Simulation summary

Compound; Symmetry; Method; Remark; Mixing enthalpy with respect to P4/mmm TiNb₂Ru₃ and P4/mmm TiNb₂Ni₃ [meV per atom]
TiNb₂Ni₂Ru intermetallic; I4/mmm; PET-OMat-S (machine-learned potential); doubtful: the cell and its end members may not have kept one structure; -1.936